Calculated properties

Compound  Space group  Case  Functional  Remark  Result  experimental value
Ta2WMoSe8  P3m1  -  DFT (LDA)  doubtful: it includes the strain energy of another functional's geometry  heat of formation -0.73 eV/atom  -
monoclinic hafnium(IV) oxide  P2₁/c, #14  -  revPBE  doubtful  harmonic average of the effective mass of holes over crystal directions 2.750 m₀  -
SrHF  F-43m  +1.5% biaxial strain in the (001) plane  HSE06@PBE  -  theoretical min. direct gap 5.917 eV  -
CdCl2-type nickelous chloride  -  +1% isotropic strain within the (0001) plane  hybrid DFT (HSE06)  -  maximum atom-resolved spin moment 1.640 μB  unstrained NiCl2 (CdCl2 type, R-3m): ordered moment 2.11 μB (for Ni)
MgGeO3  R-3  on the lattice of MgSiO3  DFT (LDA)  -  average nearest-neighbor distance 1.829 Å; avg. NN distance at the Ge site (6 neighbors) 1.854 Å  -
Ti2Au  I4/mmm  at 1.5 GPa  DFT (PBEsol)  -  theoretical band gap 0.00 eV  -
lithium indate  I4₁/amd, #141  -  DFT (LDA)  -  volume 10.5 Å³ per atom  -
ordered In₀.₇₅Ga₀.₂₅Te  I422, #97  -1.5% isotropic strain within the (110) plane  DFT (r2SCAN)  -  lattice strain perpendicular to the (110) planes 0.895 %  -
AuSn  P6₃/mmc, #194  -  DFT (PBE)  doubtful  mean Fermi speed 7.869 10⁵ m/s  -
Ga₃InN₃Sb  Pmm2, #25  -  DFT (PBE)  -  electronic DOS in a window of about ±0.2 eV centered on the Fermi energy 0.130 states/eV per atom  -
VFeBa₂O₆  P4/mmm, #123  -  DFT (PBE)  -  magnetic moment 0.39 μB/atom  -
HfNF  F-43m  -  PBE+U  -  theoretical min. direct gap 4.065 eV  -
HfTiCrN₃  I4mm, #107  -  BLYP  -  heat of formation -1.50 eV/atom  -
rock-salt scandium monoantimonide  -  -  DFT (PBE)  -  electronic DOS in a window of about ±0.2 eV centered on the Fermi energy 0.184 states/eV per atom; mean Fermi speed 6.529 10⁵ m/s; Voigt–Reuss–Hill shear modulus 35.52 GPa; VRH-averaged elastic modulus E 90.36 GPa; second-order elastic constant C11 151.1 GPa; second-order elastic constant C12 23.55 GPa  -
GeSc₂Se₂Te₂  R3m, #160  -  DFT (LDA)  -  volume 24.5 Å³ per atom  -
HfGe2SiO8  Cmm2  -  DFT (r2SCAN)  -  conduction-band effective mass 0.37 m₀  -